Simulation summary

At the PET-OMat-S (machine-learned potential) level, Ti2IrRuSi4 (Pm) shows a cell volume per atom of 14.2 Å^3/atom.